Calculated properties

[rVV10] As3PO4F4 (space group P1, triclinic): mean distance from P to its 3 nearest neighbours = 1.656 Å